Q: What does GGA-PBEsol give for Mn2Rh3Ge (P-3m1) (at 3 GPa)?
A: The relative volume variation is -1.330 %.

Q: What does HSE06+BSE give for Mg2ZrPbO6 (R3) (+1% biaxial strain in the (0001) plane)?
A: The Eb (lowest direct exciton) is 0.643 eV, the optical gap (lowest bright exciton) is 3.355 eV and the refractive index at λ = 589 nm from the Bethe–Salpeter equation is 2.225.

Task: estimate the HSE result for InGa3N3Sb (Cm).
Answer: heat of formation -0.03 eV per atom

Task: estimate the r2SCAN+D4 result for Ba2MgS2Br2 (I4/mmm) ((001) in-plane biaxial strain of +2.4%) (remark: doubtful: the reference from which the result counts may be unsound).
Answer: strain energy 5.068 meV atom⁻¹

Task: estimate the LDA result for Heusler VFe2Al ((001) in-plane biaxial strain of -0.5%).
Answer: volume 10.8 Å³/atom

Task: estimate the rVV10 result for C6H4Br2O2S (Pc) (remark: without LO-TO splitting).
Answer: highest-frequency Γ mode without LO–TO splitting 3061 cm⁻¹

Task: estimate the vdW-DF-cx result for Mg4Sn3GeAs8 (P1).
Answer: calculated band gap 0.67 eV

Q: What does GGA-PBEsol give for Ca2AuO2I (R-3m) (+1.5% (10-10) biaxial strain, out-of-plane dimension fixed)?
A: The E_onset (α = 10 μm⁻¹) is 3.147 eV, the reflectance R at λ = 589 nm is 17.67 %, the refractive index at 589 nm is 2.451, the Im(ñ) at 589 nm is 0.000, the refractive index at 193 nm is 2.233 and the Im(ñ) at 193 nm is 1.580.